Calculated properties

Compound; Space group; Case; Functional; Remark; Result
Li3Au4Zn; P4/mmm; -; PET-MAD-S 1.6 (machine-learned potential); -; "elastic constant C11 66.85 GPa; elastic constant C12 72.64 GPa; elastic constant C13 65.84 GPa; elastic constant C33 105.0 GPa; elastic constant C44 35.16 GPa"
Ta2WMo; P4mm; -; SCAN; -; "density of states within about 0.2 eV of the Fermi level 0.581 states/eV per atom; mean Fermi velocity 7.452 10⁵ m/s"
Zn4InGaO7; P6_3/mmc; (0001) biaxial strain, ε = +2.4%; GGA-PBEsol; -; lowest optical phonon at the zone centre (negative if imaginary) 26.45 cm⁻¹
TiSnTe4; P3m1; (0001) biaxial strain, ε = +0.75%; HSE; -; density of states within about 0.2 eV of the Fermi level 0.226 states/eV per atom
ilmenite-type zinc metasilicate; -; external pressure of 2.5 GPa; r²SCAN; -; static dielectric constant 12.0
NbTi2C2N; P3m1; -; MACE-MPA-0 (machine-learned potential); -; formation energy -1.04 eV/atom
Sn7S2Se2Te3; R-3m; -; PET-OMat-S (machine-learned potential); -; "elastic constant C44 38.92 GPa; Poisson's ratio (Hill average) 0.290; longitudinal speed of sound in a polycrystal 3.583 km/s; transverse speed of sound in a polycrystal 1.949 km/s; elastic Debye temperature 210.8 K"
CaZnSn; P6_3/mmc; -; r²SCAN; -; formation energy -0.57 eV/atom
BaGeF6; R-3; -; GGA-PBEsol; doubtful; hole mass (harmonic mean over directions) 6.444 m_e
Pb4CdS5; R-3m; -; DFT-LDA; doubtful: the gap is so narrow that the bands may be inverted; hole mass (harmonic mean over directions) 0.177 m_e
Ta5WLi4; Cmmm; -; GGA-PBEsol; -; "longitudinal speed of sound in a polycrystal 3.314 km/s; transverse speed of sound in a polycrystal 1.831 km/s; elastic Debye temperature 236.8 K"
KLi2Sb; Fm-3m; -; AK13; doubtful; mean electron effective mass 0.54 m_e